transition-state theory on optB88-vdW//r2SCAN+rVV10 gives the reaction Ru(CO)3(tmm·H)* + H2 → RuH(CO)3(tmm·H)* + H* (with that H on an atom that held the fragment) on TiN(111), with a full layer of O in the places of the next N, and H on one O in three, carrying the product of O-H* + Ru(tmm)(CO)3 → O-Ru(CO)3(tmm·H)* (at a gas pressure of 10 Pa, in a 0.93 nm² simulation cell) (remark: not checked against measurements; from a constrained structure, not a true saddle; the precursor's own reaction is doubtful; the reference surface relaxed to a lower form; with estimated vibrations) a log10 of the rate constant of the reaction from the adsorbed state in s⁻¹ (250 °C) of 6.0.
transition-state theory on ωB97M-V//r2SCAN+rVV10 gives the reaction [C3H4F3S]* + Hf(NMe2)4 → NMe2* + [C3H4F3S]Hf(NMe2)3 (Hf(NMe2)4 = tetrakis(dimethylamido)hafnium) at a full inhibitor layer of CF3C2H4SH (bound by CF3C2H4SH + OH* → C3H4SF3* + H2O; 3.3 per nm²) on amorphous HfO2 surface bearing 6.7 OH groups per nm² (at a gas pressure of 10 Pa, in a 1.19 nm² simulation cell) (remark: not checked against measurements; from a constrained structure, not a true saddle; one patch of a glass that a learned potential made; with estimated vibrations) a log10 of the rate constant of the reaction from the adsorbed state in s⁻¹ (250 °C) of -7.2.
r2SCAN+rVV10 predicts that HfCl4 adsorbed on a full inhibitor layer of phenylphosphonic acid (bound by PhPO3H2 + OH* → PC6H6O3* + H2O; 3.4 per nm²), less one molecule per cell, on amorphous SiO2 with 4.1 OH per nm² (1.45 nm² cell) (remark: not checked against measurements; one patch of a glass that a learned potential made; the slab has a lower form) has a molecular adsorption energy (negative if bound) of -1.87 eV.